DFT results

Calculations on a surface Cu atom (bonded to 9 Cu, and to C of the adsorbate; 0.1 Å above the adsorbate-free surface's top heavy atom; one of 3 alike) beside reacted ZnEt2 (split into C2H5Zn (on Cu) and C2H5 (on Cu)) on bare Cu(111) (coverage 0.67 per nm²) with r²SCAN ΔSCF on r²SCAN+rVV10 geometries (remark: its lab check passed, but had no case like this; other products may be lower) yield a Cu 2p3/2 core-level binding energy (CLBE, Fermi-level reference, aligned to one measured peak) of 932.63 eV, a Cu 2p3/2 chemical shift referenced to the substrate's own Cu 2p3/2 line of -0.18 eV, an initial-state contribution to the substrate-referenced copper 2p3/2 binding-energy shift of -0.20 eV and a final-state contribution to the Cu 2p3/2 core-level shift relative to the substrate peak of 0.02 eV.